Computed values

Task: estimate the a mean-field microkinetic model on rev-vdW-DF2 (worse than guessing on published processes) result for thermal atomic layer deposition of Ir on Ir(111) using IrCl₃, O₂ and H₂, pulsed in that order (doses: 10 Pa for 2 s then 100 Pa for 10 s then 100 Pa for 10 s, with 5 s purges) (remark: this model missed its lab check; unlimited, CVD-like growth from an endless supply of gas; growth may be false, as a reactant would probably just condense).
Answer: net Ir growth per cycle (300 °C) 26 atoms/nm²